Compound  System  Method  Remark  Result
amorphous HfO2 with 6.7 OH per nm²  PCl3 adsorbed, 1.19 nm² cell  transition-state theory on r2SCAN+rVV10  not checked against measurements; one patch of a glass that a learned potential made  Arrhenius E_des for intact molecular desorption at 250 °C 0.68 eV; log10 of the prefactor of molecular desorption in s⁻¹ at 250 °C 16.3; base-10 logarithm of the rate constant for desorption of the intact molecule in s⁻¹ at 150 °C 8.1; base-10 logarithm of the rate constant for desorption of the intact molecule in s⁻¹ at 250 °C 9.7; base-10 logarithm of the rate constant for desorption of the intact molecule in s⁻¹ at 350 °C 10.8; base-10 logarithm of the rate constant for desorption of the intact molecule in s⁻¹ at 450 °C 11.5
disordered RuO2 adlayer on Ru(0001) with surface OH coverage of 3.8 per nm² (model of native RuOx on Ru)  tricarbonyl(trimethylenemethane)ruthenium adsorbed on a full inhibitor layer of acetic acid (bound by AcOH + OH* → C2H3O2* + H2O; 3.8 per nm²), lateral cell area: 1.57 nm²  transition-state theory on r2SCAN+rVV10  not checked against measurements; one patch of a glass that a learned potential made; with estimated vibrations  Arrhenius E_des for intact molecular desorption at 250 °C 0.76 eV; log10 of the prefactor of molecular desorption in s⁻¹ at 250 °C 17.6; base-10 logarithm of the rate constant for desorption of the intact molecule in s⁻¹ at 150 °C 8.5; base-10 logarithm of the rate constant for desorption of the intact molecule in s⁻¹ at 250 °C 10.3; base-10 logarithm of the rate constant for desorption of the intact molecule in s⁻¹ at 350 °C 11.4